First-principles data

- product complex of the gas-phase ligand exchange Pt(acac)2 + Al(CH3)3 → Pt(acac)(CH3) + Al(acac)(CH3)2, singlet; acac: acetylacetonate: r²SCAN-D4//ωB97X-D3(BJ) (remark: not checked against measurements) enthalpy change from the free reactants at 298 K -298.4 kJ mol⁻¹